| Compound | Case | Method | Remark | Result |
|---|---|---|---|---|
| Si(100)-(2×1) surface with every surface dimer terminated by one H per atom | etch step H2O2(g) → H2O (near the surface, with no covalent bond to it) + O (on its neighbour Ge and a further Si), with the surface's Ge-Si parted (the first reaction of H2O2 near the Si-Ge back bond of (*Ge)(*Si)(*SiH)SiH; Ge in place of one of the site's Si neighbours), 1.18 nm² cell | RPBE//r2SCAN+rVV10 | r2SCAN+rVV10 missed its lab check on barriers; another bond may react more easily | activation energy Ea, referenced to the adsorbed state 0.85 eV; relative energy of the transition state, with the separated reactants as zero 0.99 eV; Ea,rev 4.21 eV; overall barrier (largest rise from any state to a later one) 0.99 eV |
| α-cristobalite SiO2(101) with 4.9 single silanols per nm² | reaction O-MoOCl3* + H2O → O-MoOCl2(OH)* + HCl (co-reactant's ligand exchange; following O-H* + MoOCl4 → O-MoOCl3* + HCl; the grafted Mo is bonded to one O of the surface), 1.63 nm² cell | RPBE//r2SCAN+rVV10 | r2SCAN+rVV10 missed its lab check on barriers | Ea (relative to the adsorbed state) 0.63 eV; ΔE‡ measured from the infinitely separated reactants 0.14 eV; reverse barrier from the adsorbed products 0.11 eV; overall activation energy, largest rise from any state to a later one, with desorption included 0.63 eV |